First-principles data

Within a collision-limit estimate on ωB97M(2)//PBE0-D3(BJ) with Lindemann falloff, the gas-phase reaction SiCl3N(C(CH3)(NCH(CH3)2))(CH(CH3)2) → SiCl3N(C(CH3)(NCH(CH3)2))(CHCH3) + CH3 (remark: not checked against measurements) is found to have a log10 of the upper-bound rate coefficient in s⁻¹ (300 °C, 100 Pa N2 buffer gas) of -10.4.
Within a collision-limit estimate on PBE0-D3(BJ) with Lindemann falloff, the gas-phase reaction Al(iPr-amd)Cl2 → Al(iPr-amd)Cl + Cl (iPr-amd: N,N'-diisopropylacetamidinate) (remark: not checked against measurements) is found to have a log10 of the upper-bound rate coefficient in s⁻¹ (300 °C, 100 Pa N2 buffer gas) of -29.4.
the gas-phase reaction AlH2Br → AlHBr + H was studied in a collision-limit estimate on CCSD(T)//PBE0-D3(BJ) with Lindemann falloff (remark: not checked against measurements), where its log10 of the upper-bound rate coefficient in s⁻¹ (300 °C, 100 Pa N2 buffer gas) equals -19.6.
the gas-phase reaction Mo(CH2CHCH2)4 → Mo(CH2CHCH2)3 + CH2CHCH2 was studied in a collision-limit estimate on CCSD(T)//PBE0-D3(BJ) with Lindemann falloff (remark: not checked against measurements; the program warned about an electronic state), where its log10 of the upper-bound rate coefficient in s⁻¹ (300 °C, 100 Pa N2 buffer gas) equals 1.1.
Within a collision-limit estimate on r2SCAN-D4//PBE0-D3(BJ) with Lindemann falloff, the gas-phase reaction CH2CHCHCO → CH2CHCH + CO (remark: not checked against measurements; a species has a lower, rearranged form; the products need a change of spin) is found to have a log10 of the upper-bound rate coefficient in s⁻¹ (300 °C, 100 Pa N2 buffer gas) of -7.7.
Within a collision-limit estimate on ωB97M(2)//PBE0-D3(BJ) with Lindemann falloff, the gas-phase reaction WI3 → WI2 + I (remark: not checked against measurements) is found to have a log10 of the upper-bound rate coefficient in s⁻¹ (300 °C, 100 Pa N2 buffer gas) of -13.8.
Within a collision-limit estimate on r2SCAN-D4//PBE0-D3(BJ) with Lindemann falloff, the gas-phase reaction CH3C(CH3)NC(CH3)O → CH3C(CH3)NCO + CH3 (remark: not checked against measurements) is found to have a log10 of the upper-bound rate coefficient in s⁻¹ (300 °C, 100 Pa N2 buffer gas) of -4.8.
the gas-phase reaction Al(Me-amd)(CH3)2 → Al(Me-amd)(CH3) + CH3 (Me-amd: N,N'-dimethylacetamidinate) was studied in a collision-limit estimate on ωB97M-V//PBE0-D3(BJ) with Lindemann falloff (remark: not checked against measurements), where its log10 of the upper-bound rate coefficient in s⁻¹ (300 °C, 100 Pa N2 buffer gas) equals -15.3.
Within a collision-limit estimate on ωB97M-V//PBE0-D3(BJ) with Lindemann falloff, the gas-phase reaction Ni(PF3)4 → Ni(PF3)3 + PF3 (remark: not checked against measurements) is found to have a log10 of the upper-bound rate coefficient in s⁻¹ (300 °C, 100 Pa N2 buffer gas) of 6.4.
Within a collision-limit estimate on r2SCAN-D4//PBE0-D3(BJ) with Lindemann falloff, the gas-phase reaction CH3NHCHCH2 → CH3NCHCH2 + H (remark: not checked against measurements) is found to have a log10 of the upper-bound rate coefficient in s⁻¹ (300 °C, 100 Pa N2 buffer gas) of -14.1.
Within a collision-limit estimate on PBE0-D3(BJ) with Lindemann falloff, the gas-phase reaction Rh(EtCp)(cod) → Rh(EtCp) + cod (cod: 1,5-cyclooctadiene) (remark: not checked against measurements; the products need a change of spin) is found to have a log10 of the upper-bound rate coefficient in s⁻¹ (300 °C, 100 Pa N2 buffer gas) of -10.8.
Within a collision-limit estimate on ωB97M(2)//PBE0-D3(BJ) with Lindemann falloff, the gas-phase reaction Mo(C6H6)2 → Mo(C6H6) + C6H6 (remark: not checked against measurements) is found to have a log10 of the upper-bound rate coefficient in s⁻¹ (300 °C, 100 Pa N2 buffer gas) of -15.2.